First-principles data

formula	symmetry	system	functional	remark	result
trigonal Mg6Ca3SbP2As3	P31m	-	LDA	-	harmonic average of the effective mass of holes over crystal directions 0.251 mₑ
Mg8Ni5PdCu2	P2/m	-	EAM (force field)	-	maximum phonon frequency at Γ (simulation cell) 338.6 cm^-1
trigonal BiIn5Ag2Ni2	P3m1	-	r2SCAN	-	unit cell dimension a 4.536 angstrom; unit cell dimension c 11.87 angstrom; crystal density 8.759 g cm⁻³; ⟨dNN⟩ 2.764 angstrom; smallest interatomic separation 2.631 angstrom
trigonal Ga4In4P3As5	P3m1	neutral gallium self-interstitial, 48-atom cell	WC	-	calculated E_LUMO − E_HOMO 0.000 eV
orthorhombic AlGaIn2Sb4	Amm2	magnesium replacing indium, 1 in 8	r2SCAN	-	unit cell dimension a 4.475 angstrom; unit-cell parameter b 8.965 angstrom; unit cell dimension c 12.75 angstrom; average nearest-neighbor distance at the 4-coordinate dopant site 2.773 angstrom; ΔV_atom/V_atom -0.334 %
rhombohedral Sn2HfMg	R-3m	(10-10) surface plane, 3.8 Å film	r2SCAN	-	calculated band-gap energy 0.00 eV
Ti2InN	P63/mmc	As substituting for In, 25% As	r2SCAN	-	average DOS within approximately ±0.4 eV of the Fermi level 0.517 states/eV per atom
trigonal niobium subcarbide	P-3m1	-	PBEsol	-	average DOS within approximately ±0.4 eV of the Fermi level 0.509 states/eV per atom
Hf3Zr2CN4	I4/mmm	(110) surface, 6.8 Å film	HSE12s	doubtful: it includes the strain energy of another functional's geometry	surface energy γ 1.61 J/m^2
rhombohedral iron sesquioxide	R-3c	germanium replacing oxygen, 1 in 24	PBEsol	doubtful	substitution energy 6.03 eV
monoclinic Zn7Ir5Sr	C2	magnesium replacing zinc (next to 4 Ir and 6 Zn), 1 in 14	PBEsol	-	average DOS within approximately ±0.4 eV of the Fermi level 0.580 states/eV per atom
In5N2PAs2	Imm2	-	HSE06	-	calculated band-gap energy 0.00 eV
orthorhombic SnSrS2	Pmn21	(100) surface plane, 8.3 Å film	HSE06	-	calculated band-gap energy 1.88 eV
tetragonal GaZn2Ag9	P4/mmm	neutral zinc vacancy defect, 24-atom cell, from the pure elements	BEEF-vdW	doubtful: it includes the strain energy of another functional's geometry	defect formation enthalpy ΔHf 0.47 eV
CsAg3Se2	C2/m	(100) surface, 15.2 Å film	PBEsol	-	surface energy γ 0.45 J/m^2
hexagonal Ag6AuPd	P-6m2	zinc replacing gold, 1 in 6	HSE06	-	average DOS within approximately ±0.4 eV of the Fermi level 0.220 states/eV per atom